Task: estimate the r2SCAN+rVV10 result for Cs3AcNp2Te6 [C2/m, #12].
Answer: magnetization M 0.67 μB per atom